Computed values

Calculations on substitutional S on the Sc site at the Σ5 (310)[001] symmetric tilt grain boundary in L1₂-ordered Al3Sc (one solute per 1.06 nm² of boundary area) with PBEsol (remark: not checked against measurements; the solute relaxes over 1 Å off that site) yield a minimum segregation energy over all sites, relative to a substitutional site in bulk Al3Sc (negative if bound) of -1.64 eV.

With r2SCAN, we obtain for Al-site P at the coincidence interface of Al3Sc(111) on O-terminated α-quartz SiO2(0001) (substitutional solute on the Al sublattice at 1.1 Å from the interfacial plane, 0.87 nm² per solute, 3:4 supercell matching, rotation 30°, in-plane strain in SiO2 of 1.7% and 1.7%) (remark: not checked against measurements; an idealized interface, with no sites tried inside the SiO2; the partner has distorted; a lower structure may exist) an energy of the segregated solute minus that of the solute on a substitutional site in bulk Al3Sc of -1.95 eV.

With r2SCAN, we obtain for Si substituting for Sc at the coincidence interface of Al3Sc(111) with N-terminated TiN(111) (substituting on the most open Sc site, one solute atom per 0.87 nm², matched at 1:4 surface cells, rotated by 0°, TiN strained by -3.4% and -3.4%) (remark: not checked against measurements; an idealized interface, with no sites tried inside the TiN) an energy of the segregated solute minus that of the solute on a substitutional site in bulk Al3Sc of -0.79 eV.

Calculations on S substituting for Sc at the metastable form of the coincidence interface of Al3Sc(111) with N-terminated wurtzite AlN(000-1) (substitutional solute on the Sc sublattice at 1.6 Å from the interfacial plane, 1.16 nm² per solute, 4:13 supercell matching, rotation 13.9°, in-plane strain in AlN of 3.2% and 3.2%) with r2SCAN (remark: not checked against measurements; an idealized interface, with no sites tried inside the AlN; the clean interface may be only metastable; the solute relaxes over 1 Å off that site) yield an energy of the segregated solute minus that of the solute on a substitutional site in bulk Al3Sc of -3.64 eV.

Calculations on Sc substituting for Al at the Al3Sc(111)/N-terminated WC-type TaN(0001) coincidence interface (antisite coverage of 1 per 0.87 nm², lattice matching 1:4 (surface cells), θ = 0°, ε(TaN) = -1.6%, -1.6%) with RPBE (remark: not checked against measurements; an idealized interface, with no sites tried inside the TaN) yield a minimum segregation energy over all sites, relative to a substitutional site in bulk Al3Sc (negative if bound) of -1.59 eV.

Calculations on S in place of an interfacial Al atom in the Al3Sc(111)/Ti(0001) coincidence cell (Al-site substitution 0.6 Å from the interfacial plane, one impurity atom per 0.87 nm², supercell of 1:4 surface unit cells, 0° in-plane rotation, -1.6% and -1.6% strain applied to Ti) with r2SCAN (remark: not checked against measurements; an idealized interface, with no sites tried inside the Ti) yield an energy of the segregated solute minus that of the solute on a substitutional site in bulk Al3Sc of -1.40 eV.

With r2SCAN+rVV10, we obtain for S substituting for Al at the coincidence interface of Al3Sc(111) with two sheets of graphene (substituting on the most open Al site, one solute atom per 0.87 nm², matched at 3:16 surface cells, rotated by 30°, graphene strained by 1.8% and 1.8%) (remark: not checked against measurements; an idealized interface, with no sites tried inside the graphene) an energy of the segregated solute minus that of the solute on a substitutional site in bulk Al3Sc of -1.83 eV.

With RPBE, we obtain for Cl substituting for Sc at the coincidence interface of Al3Sc(111) with Ru(0001) (one solute atom per 0.87 nm², matched at 3:13 surface cells, rotated by 16.1°, Ru strained by 2.7% and 2.7%) (remark: not checked against measurements; an idealized interface, with no sites tried inside the Ru) a minimum segregation energy over all sites, relative to a substitutional site in bulk Al3Sc (negative if bound) of -1.00 eV.

Calculations on Cl substituting for Al at the coincidence interface of Al3Sc(111) with Si-terminated 3C-SiC(111) (area per solute 1.16 nm², supercell with 4:13 surface cells, rotation angle 13.9°, in-plane strains in SiC of 4.1% and 4.1%) with RPBE (remark: not checked against measurements; an idealized interface, with no sites tried inside the SiC) yield a minimum segregation energy over all sites, relative to a substitutional site in bulk Al3Sc (negative if bound) of -1.42 eV.